[vdW-DF3-opt2] triclinic Au3AgO4 [P-1]: calculated density = 10.85 g/cc, signed distance to the hull of all other phases (positive above) = 18 meV/atom